First-principles data

Within HSEsol, the (010) surface of orthorhombic ordered Ge$_{0.5}$Si$_{0.5}$O$_{2}$ (Cmmm) (6.1 Å slab) is found to have an ionization potential of 9.3 eV.

The (110) surface of tetragonal Ag$_{4}$AlZn$_{5}$ (P4/mmm) (5.9 Å slab) was studied in PET-MAD-S 1.6 (machine-learned potential), where its surface energy equals 1.0 J/m².

As substituting for Bi (next to 8 Bi and 4 Ca) in CaLaBi6 (P4/mmm) (1 in 24) was studied in TM, where its density of states within about 0.4 eV of the Fermi level equals 0.555 states/eV per atom.

The (10$\bar{1}$0) surface of hexagonal Au$_{7}$Cu$_{2}$ (P$\bar{6}$2m) (13.3 Å slab) was studied in HSE06 (remark: doubtful: it includes the strain energy of another functional's geometry), where its surface energy equals 1.1 J/m².